DFT results

Within rev-vdW-DF2, the CH3C(C)CH3/W(110) adsorption system is found to have a shortest C-W distance (adsorbate C, surface W) of 2.11 angstrom and a longest C-C bond length in the adsorbate of 1.52 angstrom.